{"formula": "HfTl2Cl4IBr", "sg": "Cm, monoclinic", "xc": "vdW-DF-C09", "energy of mixing from Tl2HfCl4Br2 and Tl2HfCl4I2 in the C2/m structure [meV/atom]": 4.428}